| compound | space group | theory | formation energy per atom [eV/atom] |
|---|---|---|---|
| monoclinic FeSiB | C2/m | r2SCAN | -0.2 |
| Tl2MnV2Te6 | C2/m | r2SCAN+rVV10 | -0.4 |
| hexagonal YScPt | P-62m | r2SCAN | -1.0 |
| orthorhombic YZrPd<sub>2</sub> | Amm2 | r2SCAN | -0.8 |